When Mo2Sb3 (C2/m) is calculated with DFT (r2SCAN), the C11 is 190 GPa, the C12 is 76.4 GPa, the C13 is 56.0 GPa, the C22 is 177 GPa, the C23 is 62.8 GPa and the C33 is 250 GPa.